| Compound | System | Method | Remark | ¹¹⁵In quadrupolar coupling constant C_Q [MHz] |
|---|---|---|---|---|
| low-density a-InGaZnO4 (ρ = 5.24 g/cm³) | In atom (bonded to 5 O at 2.07 to 2.29 Å), melt-quench model no. 5, without defects | LAK on r²SCAN geometries | such values missed their lab check, which had only other elements; a learned potential made the glass | -172 |